Simulation summary

a Si vacancy with added 3 H near the interface of pseudomorphic Si0.75Ge0.25 on Si(001) (distance from interface 1 into the Si0.75Ge0.25: 3.4 Å) was studied in HSE06 (remark: one site in one model; this method missed its lab check), where its Fermi contact coupling of 29Si at the atom carrying the most spin, charge state 0 equals -280.0 MHz.
an O vacancy near the interface of orthorhombic HfO2(100) on amorphous SiO2 (5.7 Å into the amorphous SiO2 from interface 1, at a site bonded to 2 Si) was studied in HSE06 (remark: one site in one model; this method missed its lab check), where its Fermi contact coupling of 29Si at the atom carrying the most spin, charge state +1 equals -1110.4 MHz.
an O vacancy near the interface of amorphous Y2O3 on amorphous SiO2 (1.3 Å into the amorphous SiO2 from interface 1, at a site bonded to 2 Si + 1 Y) was studied in HSE06 (remark: one site in one model; this method missed its lab check), where its Fermi contact coupling of 29Si at the atom carrying the most spin, charge state +1 equals -751.8 MHz.
A Si dangling bond (backed by three Si, a centre of the Pb family) with added O near the interface of Si(001) surface covered with Si4O5N2 (0.9 angstroms inside the silicon from interface 1) was studied in HSE06 (remark: one site in one model; the passivant also bonds to other atoms; its rebonding leaves an atom further out short of a bond; this method missed its lab check), where its Fermi contact coupling of 29Si at the atom carrying the most spin, charge state 0 equals -316.3 MHz.
an O vacancy near the interface of HfO2/SiO2 on the (001) surface of Si (a-SiO2, 1.7 Å from interface 3, the 2nd SiO2/HfO2 interface, site with 2 Si neighbours) was studied in HSE06 (remark: one site in one model; this method missed its lab check), where its Fermi contact coupling of 29Si at the atom carrying the most spin, charge state +1 equals -1140.6 MHz.
Within HSE06, Si occupying one C site near the interface between (1-100)-oriented 4H-SiC and its SiO2 overlayer (distance to interface 2: 1.0 Å, within 4H-SiC, site coordination: 4 Si) (remark: one site in one model; this method missed its lab check) is found to have a Fermi contact coupling of 29Si at the atom carrying the most spin, charge state +1 of -21.1 MHz.
a Ge vacancy near the interface of SiO2 on Si0.75Ge0.25(001) strained to Si (4.7 Å into the Si0.75Ge0.25 from interface 2, at a site bonded to 1 Ge + 3 Si) was studied in HSE06 (remark: one site in one model; this method missed its lab check), where its Fermi contact coupling of 29Si at the atom carrying the most spin, charge state +1 equals -276.3 MHz.